{"compound": "Br5SbSr4", "space_group": "C2/m, #12", "method": "r2SCAN+D3(BJ)-ATM", "hole mass (harmonic mean over directions) [m_e]": 0.618}
{"compound": "BaSn2Te3", "space_group": "P-3m1, #164", "method": "TM", "hole mass (harmonic mean over directions) [m_e]": 0.201}
{"compound": "Ag2BGaS4", "space_group": "I-4, #82", "method": "r2SCAN+D3(BJ)", "hole mass (harmonic mean over directions) [m_e]": 0.833}
{"compound": "BaSr2CoSi2O8", "space_group": "P-3m1", "method": "PBEsol+U+SOC", "hole mass (harmonic mean over directions) [m_e]": 3.008, "largest spin moment on one atom [μB]": 2.764, "largest orbital moment on one atom, in size [μB]": 0.173}